With DFT (PBEsol), we obtain for Rb incorporated on the K sublattice (3-fold site) in K7NbAs4 [Pmn21, #31] (1/14 substitution) a substitution energy of 0.0 eV. With hybrid DFT (HSE06), we obtain for La incorporated on the Ba sublattice in Ba2Pt4Ga3Sb [C222, #21] (1/6 substitution) a substitution energy of -1.0 eV. Calculations on Ge incorporated on the Al sublattice in NbCo3Al2 [P4/mmm, #123] (1/8 substitution) with DFT (r2SCAN) yield a substitution energy of 0.7 eV. Calculations on Ga incorporated on the Zn sublattice (site 1 of 3) in Ba2PdZn4Ge3 [C222, #21] (1/12 substitution) with TM (remark: doubtful: it includes the strain energy of another functional's geometry) yield a substitution energy of -0.2 eV. Calculations on Ge incorporated on the Mg sublattice (6-fold site) in dimagnesium silicate (Mg2SiO4) [Cmc21, #36] (1/20 substitution) with DFT (r2SCAN) yield a substitution energy of 6.0 eV. With hybrid DFT (HSE06), we obtain for Fe incorporated on the S sublattice in sulfuric anhydride (SO3) [P21/c, #14] (1/8 substitution) (remark: doubtful: it includes the strain energy of another functional's geometry) a substitution energy of 3.0 eV. With SevenNet-0 (machine-learned potential), we obtain for Nb incorporated on the Cr sublattice in Ta2CrC3 [P-3m1, #164] (1/8 substitution) a substitution energy of -1.0 eV. Calculations on Sn incorporated on the Bi sublattice in BiGaO3 [Pmc21, #26] (1/6 substitution) with DFT (PBEsol) yield a substitution energy of 0.6 eV. With hybrid DFT (HSE06), we obtain for Rh incorporated on the Zn sublattice in indium gallium zinc oxide (InGaZnO4) [R3m, #160] (1/7 substitution) (remark: doubtful: it includes the strain energy of another functional's geometry) a substitution energy of 3.7 eV. Calculations on Pt incorporated on the Fe sublattice (12-fold site) in Fe5Al8 [I-43m, #217] (1/10 substitution) with hybrid DFT (HSE06) (remark: doubtful: it includes the strain energy of another functional's geometry) yield a substitution energy of -1.9 eV. Calculations on Pt incorporated on the vanadium sublattice in magnesium orthovanadate (Mg3V2O8) [Cmce, #64] (1/4 substitution) with hybrid DFT (HSE06) yield a substitution energy of 11.2 eV. Calculations on Ga substituting for Si in Sn3Ge8Si [P3m1] (1 in 4) with r2SCAN+D3(BJ)-ATM (remark: doubtful) yield a substitution energy of -0.3 eV.